Calculated properties

At the r²SCAN level, Mg2MnGa3 intermetallic (No. 63) shows a shear modulus of 41 GPa and a Young's modulus of 102 GPa. At the r²SCAN level, Fe3Ir5 intermetallic (No. 65) shows a shear modulus of 140 GPa and a Young's modulus of 360 GPa. According to r²SCAN, ScFeGa5 intermetallic (No. 123) has a shear modulus of 55 GPa and a Young's modulus of 138 GPa. At the r²SCAN level, LaAgAl2 (R-3m) shows a shear modulus of 36 GPa and a Young's modulus of 93 GPa. According to r2SCAN+rVV10, CdHfCl6 (cadmium hafnium chloride) (No. 163) has a shear modulus of 8 GPa and a Young's modulus of 21 GPa. According to r²SCAN, TiMo8 intermetallic (No. 139) has a shear modulus of 114 GPa and a Young's modulus of 297 GPa. At the r²SCAN level, ScP (scandium phosphide) (No. 194) shows a shear modulus of 69 GPa and a Young's modulus of 169 GPa. According to r²SCAN, BaMnTeO6 (P312) has a shear modulus of 47 GPa and a Young's modulus of 122 GPa. According to r²SCAN, AuBiAs (P213) has a shear modulus of 26 GPa and a Young's modulus of 70 GPa. At the r²SCAN level, Ag3Hf2F14 (silver hafnium fluoride) (No. 2) shows a shear modulus of 21 GPa and a Young's modulus of 52 GPa. At the r²SCAN level, MnFeB2 (manganese iron boride) (No. 38) shows a shear modulus of 188 GPa and a Young's modulus of 446 GPa. According to r²SCAN, TeS4O14 (No. 14) has a shear modulus of 11 GPa and a Young's modulus of 25 GPa. According to r2SCAN+U, HfW7Si16O48 (No. 5) has a shear modulus of 37 GPa and a Young's modulus of 99 GPa. According to r2SCAN+rVV10, CuNbO3 (copper niobium oxide) (No. 12) has a shear modulus of 26 GPa and a Young's modulus of 68 GPa. At the r2SCAN+U level, ZnCo3Fe8O16 (zinc cobalt iron oxide) (No. 1) shows a shear modulus of 72 GPa and a Young's modulus of 193 GPa. At the r2SCAN+rVV10 level, SrEu2Zn intermetallic (No. 123) shows a shear modulus of 15 GPa and a Young's modulus of 36 GPa. According to r2SCAN+rVV10, ScHfBi intermetallic (No. 139) (non-spin-polarized) has a shear modulus of 38.5 GPa and a Young's modulus of 101 GPa. According to r2SCAN+rVV10, OF2 (Aea2) has a shear modulus of 4 GPa and a Young's modulus of 10 GPa. At the r²SCAN level, Sr3MnTi2O9 (strontium manganese titanium oxide) (No. 164) shows a shear modulus of 124 GPa and a Young's modulus of 306 GPa. At the r2SCAN+rVV10 level, YbMg2Bi2 (P-3m1) shows a shear modulus of 27 GPa and a Young's modulus of 68 GPa. At the r²SCAN level, ZnInGaO4 (Cmcm) shows a shear modulus of 61 GPa and a Young's modulus of 164 GPa. According to r2SCAN+D4, CuC3N3H4Br (P-1) has a shear modulus of 8 GPa and a Young's modulus of 22 GPa. At the r2SCAN+rVV10 level, MgGa2GeN4 (I-42m) shows a shear modulus of 100 GPa and a Young's modulus of 254 GPa. According to r²SCAN, Hf4C3As (P63/mmc) has a shear modulus of 151 GPa and a Young's modulus of 366 GPa. At the r²SCAN level, V5Si4 (vanadium silicide) (No. 92) shows a shear modulus of 90 GPa and a Young's modulus of 229 GPa. According to r2SCAN+rVV10, Nd2RhGe3 (Pmm2) has a shear modulus of 42 GPa and a Young's modulus of 110 GPa. At the r²SCAN level, Mn4Ni15Ga intermetallic (No. 123) shows a shear modulus of 97 GPa and a Young's modulus of 250 GPa. According to r²SCAN, Hf5B6 (hafnium boride) (No. 65) has a shear modulus of 193 GPa and a Young's modulus of 445 GPa. At the r²SCAN level, La2Pd5Cu5 intermetallic (No. 65) shows a shear modulus of 53 GPa and a Young's modulus of 139 GPa. According to r2SCAN+rVV10, CsNd2Ag3Te5 (Cmcm) has a shear modulus of 19 GPa and a Young's modulus of 49 GPa. At the r²SCAN level, Y2Cd3In3 intermetallic (No. 47) shows a shear modulus of 37 GPa and a Young's modulus of 94 GPa. According to r2SCAN+U, RuMo7(P2O7)8 (No. 2) has a shear modulus of 48 GPa and a Young's modulus of 115 GPa.